DFT results

- Si₂CN₄ (Aea2, no. 41), chromium in an interstitial position: DD-RSH-CAM (remark: a lower state may be missing; less sure for a partly filled d or f shell; the carriers may be the host's own; a charge may not be stable; this method missed its lab check) transition level above valence band (-2/-4) 6.75 eV, transition level below conduction band (-2/-4) 0.71 eV
- V_O+H complex in a-InSiO with In:Si = 5:1, mean across sites: HSE06 + transition-state theory with r²SCAN prefactors (remark: a learned potential made the glass; not checked against measurements; in r2SCAN it would probably ionise first at some sites) log10 of the lowest-barrier hop's rate per second (charge +1, H moves among the metals, at 100 °C) -4.9, log10 of the lowest-barrier hop's rate per second (charge +1, H moves among the metals, at 250 °C) 0.3, log10 of the lowest-barrier hop's rate per second (charge +1, H moves among the metals, at 400 °C) 3.2
- lanthanum and tantalum co-doped HfO₂, antipolar orthorhombic phase (Pbca), at 6.25% and 6.25% of cation sites, respectively, εxx = εyy = -2% referred to the polar phase's (001) plane, this phase's own lowest-energy orientation, one SQS realization, Hf₂₈La₂Ta₂O₆₄: r²SCAN+rVV10 effective coordination number of La 6.9, mean bond length of La 2.370 Å, effective coordination number of Hf 6.8, mean bond length of Hf 2.136 Å, effective coordination number of Ta 6.7, mean bond length of Ta 2.052 Å
- Al(CH₃)₂ClI* + Cu* ⟶ Al(CH₃)ClI* + Cu(CH₃)* on the mixed Al-Cu termination of the η2 phase of CuAl, (001) with axes b < c < a: harmonic transition-state theory on optB88-vdW//rev-vdW-DF2 (remark: the same calculation in rev-vdW-DF2 missed its lab check on barriers) log10 of the forward rate constant in s⁻¹ (200 °C, per site at unit coverages) -1.2, log10 of the forward rate constant in s⁻¹ (300 °C, per site at unit coverages) 1.1, log10 of the forward rate constant in s⁻¹ (400 °C, per site at unit coverages) 2.8, log10 of the backward rate constant in s⁻¹ (300 °C, per site at unit coverages) -3.0
- Al₂O₃(11̄02) (α phase, clean surface), ordered monolayer of the amine C4H11N (R-NH2 → RNH2*, R = butyl), 2.74 molecules/nm², 2 per cell: r²SCAN+rVV10 on rev-vdW-DF2 geometries (remark: this kind of calculation missed its lab check; such changes were mostly too negative) change in work function on coating (the step in the vacuum level, with no band bending) -1.88 eV
- rhombohedral Bi₂Se₃ (R3̄m, no. 166), lithium in an interstitial position, chemical potentials referenced to the elemental phases: r²SCAN+rVV10 with HSE06 band edges (remark: a lower state may be missing; not checked against measurements) formation energy with Fermi level in mid gap -1.89 eV, most stable charge with Fermi level in mid gap 1 e
- clean monoclinic HfO₂(001), ordered monolayer of the carboxylic acid C7HF5O2 (R-COOH → RCOO* + H*, R = pentafluorophenyl, H* on a surface anion), 1.9 molecules/nm², 1 per cell: optB88-vdW on rev-vdW-DF2 geometries (remark: not checked against measurements; the surface may rebuild to a lower form; the reference surface relaxed to a lower form) reaction energy per molecule (from the uncoated surface and the gas, negative if favourable) -3.30 eV
- amorphous GeO2, reaction Ge-O + NH3 → Ge-NH2 + H-O of one molecule with one Ge-O bond, at the bond with the lowest transition state found: r²SCAN+rVV10 (remark: barely checked against measurements; a learned potential made the glass; probably about 0.2 eV too low, to judge by coupled cluster on molecules; not counting bonds whose product is barely a minimum) activation barrier (from the molecule's lowest state beside the bond) 0.61 eV